First-principles data

Q: What does PBEsol0 give for tetragonal BaSrCa2Sb2O (I4mm)?
A: The compression modulus is 47 GPa.